Calculated properties

[r2SCAN meta-GGA] U3Pd3Ga8 in C2/m: total magnetic moment per atom = 0.00 μB per atom
[r2SCAN meta-GGA] GdB2C in I4_1/amd: total magnetic moment per atom = 0.00 μB per atom
[r2SCAN meta-GGA] NaTa2Se6 in C2/m: total magnetic moment per atom = 0.00 μB per atom
[r²SCAN+U] LiFe4RuO8 in C2/m: total magnetic moment per atom = 0.07 μB per atom
[r²SCANh] Ra2LaBiO6 in R3: total magnetic moment per atom = 0.00 μB per atom
[r2SCAN meta-GGA] CsNaRh4As4 in P4/mmm: total magnetic moment per atom = 0.00 μB per atom
[r2SCAN meta-GGA] CoSb2-type rhodium diphosphide: total magnetic moment per atom = 0.00 μB per atom
[r2SCAN meta-GGA] G-phase Hf6Ni16Si7: total magnetic moment per atom = 0.00 μB per atom
[r²SCAN+rVV10] Tl4HgSeS2 in C2/m: total magnetic moment per atom = 0.00 μB per atom
[r²SCANh] CdGa2GeN4 in I-4: total magnetic moment per atom = 0.00 μB per atom
[r²SCAN+rVV10] Ba3BiCl3 in Pm-3m: total magnetic moment per atom = 0.00 μB per atom
[r²SCAN+U] MgZnMn2O4 in Pm: total magnetic moment per atom = 0.00 μB per atom
[DFT (PBE)] rock-salt vanadium carbide in Fm-3m: total magnetic moment per atom = 0.00 μB per atom
[r2SCAN meta-GGA] K2TiSiO5 in Cmc2_1: total magnetic moment per atom = 0.00 μB per atom
[r2SCAN meta-GGA] KPrPdO3 in C2/m (remark: 4f moments left out): total magnetic moment per atom = 0.00 μB per atom
[r²SCAN+rVV10] BiInO3 (bismuth indate) in Pnma: total magnetic moment per atom = 0.00 μB per atom
[r²SCAN+rVV10] AgCrP2S6 (silver chromium thiophosphate) in P2/c: total magnetic moment per atom = 0.00 μB per atom
[r²SCAN+U] LiNiCl3 in Fddd: total magnetic moment per atom = 0.40 μB per atom
[DFT (PBE)] MnInAs in P4/nmm: total magnetic moment per atom = 0.00 μB per atom
[r²SCAN+D4] AsP3S4 in R3m: total magnetic moment per atom = 0.00 μB per atom
[r²SCAN+rVV10] cubic gallium antimonide: total magnetic moment per atom = 0.00 μB per atom
[HSE06 hybrid DFT] Mn2TlAsTe in I4mm: total magnetic moment per atom = 0.00 μB per atom
[r2SCAN meta-GGA] La2Hf2Ta2N5 in R-3m: total magnetic moment per atom = 0.00 μB per atom
[r2SCAN meta-GGA] CuMnO3 in Cmc21: total magnetic moment per atom = 0.00 μB per atom
[r²SCAN+rVV10] NbCl4 (niobium tetrachloride) in C2/m: total magnetic moment per atom = 0.00 μB per atom
[r²SCAN+rVV10] CsInP2 in P-42_1m: total magnetic moment per atom = 0.00 μB per atom
[HSE06 hybrid DFT] LiZrAsS in P3m1: total magnetic moment per atom = 0.00 μB per atom
[r2SCAN meta-GGA] VSeCl in I4_1md: total magnetic moment per atom = 0.67 μB per atom
[DFT (PBE)] Tb5Pt2Bi in I4/mcm (remark: 4f moments left out): total magnetic moment per atom = 0.00 μB per atom
[r²SCAN+rVV10] Mo(OH)3 in P1: total magnetic moment per atom = 0.00 μB per atom
[DFT (PBEsol)] YScPdCu in P4/nmm: total magnetic moment per atom = 0.00 μB per atom
[r2SCAN meta-GGA] Li3Mg2RuO6 in C2/m: total magnetic moment per atom = 0.00 μB per atom